Formula & Symmetry & Case & Method & Remark & Formation energy [eV] \\
\hline
CaIr$_{2}$Ge$_{2}$ & I4/mmm & neutral Va$_{Ca}$ defect, 25-atom cell, from the pure elements & HSE06 & doubtful: it includes the strain energy of another functional's geometry & 3.4 \\
TiRh$_{5}$Zn$_{2}$ & I4/mmm & neutral Ti$_{Zn}$ defect, 32-atom cell, from the pure elements & PET-OMAD-S (machine-learned potential) & - & -1.2 \\
AuAg$_{14}$Bi & Amm2 & neutral Va$_{Ag}$ defect (site 2 of 7), 32-atom cell, from the pure elements & r2SCAN+rVV10 & - & 1.1 \\
Ta2NbSbO10 & Cm & neutral O vacancy (site 5 of 8), 28-atom cell, from the pure elements & MACE-MPA-0+D3(BJ) (machine-learned potential) & - & 2.3 \\
SnGe7 & C2/m & neutral Ge vacancy (site 1 of 5), 32-atom cell, Ge-rich & PBEsol & - & 1.8 \\
SnPtS3Se & C2/m & neutral S-on-Se antisite, 48-atom cell, from the pure elements & PBEsol & - & -0.1 \\
K4RuN6O12 & R-3 & neutral K vacancy (site 2 of 2), 46-atom cell, from the pure elements & MACE-MPA-0 (machine-learned potential) & - & 2.9 \\
Ti$_{2}$NbRu$_{6}$Al$_{3}$ & P-3m1 & neutral Al$_{Ru}$ defect (next to 4 Al, 1 Nb and 3 Ti), 36-atom cell, from the pure elements & r2SCAN+SOC & doubtful: it includes the strain energy of another functional's geometry & 0.1 \\
TiCrAlC & P-6m2 & neutral Al-on-Cr antisite, 32-atom cell, from the pure elements & r2SCAN & doubtful: the cells may be in different spin or electronic states, so their differences needn't come from the stated change & -0.8 \\
YSc$_{2}$AlC & P4/mmm & neutral Va$_{Y}$ defect, 30-atom cell, from the pure elements & PET-OMAD-S (machine-learned potential) & - & 4.3 \\
Pd15AuIn4 & P4/mmm & neutral In vacancy (site 1 of 2), 40-atom cell, from the pure elements & MACE-MPA-0 (machine-learned potential) & - & 3.2 \\
MgHfZr$_{6}$ & P4/mmm & neutral Mg$_{Zr}$ defect (next to 4 Hf and 8 Zr), 32-atom cell, from the pure elements & HSE06 & doubtful: it includes the strain energy of another functional's geometry & 0.3 \\
MgLaGa$_{2}$Al & I-4m2 & neutral Mg$_{Ga}$ defect, 25-atom cell, from the pure elements & r2SCAN+SOC & doubtful: it includes the strain energy of another functional's geometry & 1.1 \\
Ba2Ag2AsSb & P-6m2 & neutral Ba vacancy, 24-atom cell, from the pure elements & SevenNet-l3i5 (machine-learned potential) & - & 3.3 \\
YAu$_{8}$Al$_{4}$ & P-1 & neutral Va$_{Al}$ defect, 26-atom cell, from the pure elements & HSE06 & doubtful: it includes the strain energy of another functional's geometry & 1.4 \\
Y$_{4}$Co$_{4}$Ga & C2/m & neutral Va$_{Co}$ defect (10-fold site), 27-atom cell, from the pure elements & PBEsol & - & 0.9 \\